With HSE06, we obtain for a neutral Sc vacancy defect (v_Sc) in trigonal In3Ru2Sc3 (No. 157) (24-atom cell, from the pure elements) (remark: doubtful: it includes the strain energy of another functional's geometry) a formation energy of 3.5 eV.
With HSE06, we obtain for a neutral C vacancy in CaPt2B2C (I4/mmm) (30-atom cell, from the pure elements) (remark: doubtful: it includes the strain energy of another functional's geometry) a formation energy of 0.8 eV.
Calculations on a neutral Ag vacancy in Pt4AgZn5 (P4/mmm) (40-atom cell, from the pure elements) with r2SCAN yield a formation energy of 0.5 eV.
With PBEsol, we obtain for a neutral O interstitial defect (O_i) in trigonal GaInF6 (No. 163) (48-atom cell, from the pure elements) a formation energy of 2.6 eV.
Calculations on a neutral Pb vacancy (site 2 of 3) in MgPb3S3Se (P1) (32-atom cell, from the pure elements) with r2SCAN yield a formation energy of 2.5 eV.
Calculations on a neutral Ir vacancy defect (v_Ir) in orthorhombic RhIr (No. 59) (32-atom cell, Ir-rich) with mBEEF (remark: doubtful: it includes the strain energy of another functional's geometry) yield a formation energy of 2.1 eV.
Calculations on a neutral K vacancy defect (v_K) (site 1 of 2) in tetragonal In2K3Br5 (No. 139) (30-atom cell, from the pure elements) with PBEsol yield a formation energy of 3.1 eV.
Calculations on a neutral O interstitial defect (O_i) in hexagonal ruthenium(III) iodide (RuI3) (No. 193) (24-atom cell, I-rich) with LDA (remark: doubtful: it includes the strain energy of another functional's geometry) yield a formation energy of -1.1 eV.
Calculations on a neutral Ta vacancy defect (v_Ta) (site 1 of 2) in orthorhombic NbTa2HfC4 (No. 25) (32-atom cell, from the pure elements) with HSE06 (remark: doubtful: it includes the strain energy of another functional's geometry) yield a formation energy of 5.6 eV.
Calculations on neutral Sn on the Si site (Sn_Si) in hexagonal Sn3Rh9Y3Si2 (No. 189) (34-atom cell, from the pure elements) with PBEsol yield a formation energy of 1.8 eV.
With PBEsol, we obtain for a neutral Na vacancy in NaLaCoWO6 (P21/m) (40-atom cell, from the pure elements) a formation energy of 2.3 eV.
With r2SCAN, we obtain for a neutral Pd vacancy (site 2 of 5) in CrPd14Te (P4/mmm) (32-atom cell, from the pure elements) a formation energy of 1.2 eV.
Calculations on neutral Sn on the Rh site (Sn_Rh) in tetragonal Sn2IrRhBa (No. 129) (30-atom cell, from the pure elements) with rVV10 (remark: doubtful: it includes the strain energy of another functional's geometry) yield a formation energy of 1.4 eV.
With HSE06, we obtain for a neutral Ag vacancy defect (v_Ag) (site 3 of 4) in trigonal In3CuAg4 (No. 156) (32-atom cell, from the pure elements) (remark: doubtful: it includes the strain energy of another functional's geometry) a formation energy of 0.7 eV.
With PBEsol, we obtain for neutral interstitial Cu (Cu_i) in orthorhombic Ga9Cu2Sc3 (No. 71) (42-atom cell, from the pure elements) a formation energy of 1.2 eV.
Calculations on a neutral S vacancy defect (v_S) (site 1 of 6) in triclinic BaBS3 (No. 1) (30-atom cell, from the pure elements) with LDA (remark: doubtful: it includes the strain energy of another functional's geometry) yield a formation energy of 2.4 eV.
Calculations on a neutral O vacancy defect (v_O) (site 2 of 3) in monoclinic Ag2P2O7 (No. 12) (33-atom cell, from the pure elements) with MACE-MPA-0 (machine-learned potential) yield a formation energy of 2.9 eV.
With r2SCAN+D3(BJ), we obtain for neutral interstitial O (O_i) in orthorhombic cesium zirconate (Cs2ZrO3) (No. 63) (36-atom cell, from the pure elements) a formation energy of -0.1 eV.
With LDA, we obtain for a neutral S vacancy defect (v_S) in monoclinic AuCsSe2S (No. 15) (30-atom cell, from the pure elements) (remark: doubtful: it includes the strain energy of another functional's geometry) a formation energy of 0.5 eV.
Calculations on a neutral Cu vacancy in Cu2MnGaSe4 (I-42m) (32-atom cell, from the pure elements) with MACE-MPA-0 (machine-learned potential) yield a formation energy of 0.8 eV.
With PET-OMat-S (machine-learned potential), we obtain for a neutral Sn vacancy defect (v_Sn) (5-fold site) in tetragonal Sn2Zn2Eu (No. 129) (30-atom cell, from the pure elements) a formation energy of 0.7 eV.
Calculations on a neutral Mg vacancy in half-Heusler MgCuSb (F-43m) (24-atom cell, from the pure elements) with LDA (remark: doubtful: it includes the strain energy of another functional's geometry) yield a formation energy of 1.2 eV.
Calculations on a neutral F vacancy defect (v_F) in tetragonal CdRaSbF (No. 129) (32-atom cell, from the pure elements) with HSE06 (remark: doubtful: it includes the strain energy of another functional's geometry) yield a formation energy of 6.2 eV.
With rVV10, we obtain for a neutral Se vacancy defect (v_Se) (6-fold site) in monoclinic Zr5P2Se4 (No. 12) (33-atom cell, from the pure elements) a formation energy of 4.1 eV.
With r2SCAN, we obtain for a neutral Te vacancy defect (v_Te) in hexagonal Sc4C2SbTe (No. 187) (32-atom cell, from the pure elements) a formation energy of 2.2 eV.
Calculations on a neutral In vacancy defect (v_In) in tetragonal InPd6Hf (No. 123) (32-atom cell, from the pure elements) with PBEsol yield a formation energy of 3.7 eV.
Calculations on a neutral V vacancy (site 3 of 7) in V13Mo3 (Amm2) (32-atom cell, Mo-rich) with MACE-MPA-0 (machine-learned potential) yield a formation energy of 3.0 eV.
Calculations on neutral Mg on the In site (Mg_In) in orthorhombic InAuPt2La3Mg2 (No. 38) (36-atom cell, from the pure elements) with HSE06 (remark: doubtful: it includes the strain energy of another functional's geometry) yield a formation energy of 0.4 eV.
Calculations on neutral interstitial Hg (Hg_i) in orthorhombic SnHgBaS4 (No. 40) (28-atom cell, from the pure elements) with PBEsol yield a formation energy of 0.5 eV.
With r2SCAN+D3(BJ), we obtain for a neutral Se vacancy defect (v_Se) (site 2 of 3) in trigonal SnHf4S7Se3 (No. 156) (45-atom cell, from the pure elements) a formation energy of 3.9 eV.
With PET-OMat-S (machine-learned potential), we obtain for a neutral N vacancy (site 6 of 6) in Zr4TiNbN6 (P3m1) (48-atom cell, from the pure elements) a formation energy of 3.2 eV.
Calculations on a neutral O vacancy defect (v_O) (2-fold site) in orthorhombic AlLiSi2O6 (No. 21) (40-atom cell, from the pure elements) with LDA (remark: doubtful: it includes the strain energy of another functional's geometry) yield a formation energy of 6.0 eV.